Q: What does DFT-r2SCAN give for Sr2CuSiH2 (R3m)?
A: The density is 3.80 g/cm³, the energy above competing phases is 64 meV/atom and the states at Fermi level is 0.27 per eV per atom.

Q: What does DFT-r2SCAN give for ScZrP2 (R-3m)?
A: The density is 4.43 g/cm³, the energy above competing phases is 7 meV/atom, the cohesive energy is 5.75 eV/atom and the states at Fermi level is 0.38 per eV per atom.

Q: What does DFT-r2SCAN give for ErSc3O6 (R3)?
A: The density is 5.43 g/cm³ and the energy above competing phases is 46 meV/atom.

Task: estimate the r²SCAN+rVV10 result for CaMg2Br6 (P-31m).
Answer: density 3.68 g/cm³, energy above competing phases 12 meV/atom and cohesive energy 3.53 eV/atom

Q: What does r²SCAN+rVV10 give for Hg3As2O2F8 (P-1) (spin-unpolarized)?
A: The density is 7.10 g/cm³ and the cohesive energy is 3.17 eV/atom.

Task: estimate the r²SCAN+rVV10 result for RbTlTe2O6 (R3m).
Answer: density 7.51 g/cm³, energy above competing phases 140 meV/atom and cohesive energy 3.67 eV/atom

Q: What does r²SCAN+rVV10 give for NaLi3N (P-3m1)?
A: The density is 1.33 g/cm³, the cohesive energy is 2.42 eV/atom and the states at Fermi level is 0.142 per eV per atom.

Q: What does DFT-r2SCAN give for KAlTiO4 (Pnn2)?
A: The density is 2.64 g/cm³, the energy above competing phases is 19 meV/atom and the cohesive energy is 5.97 eV/atom.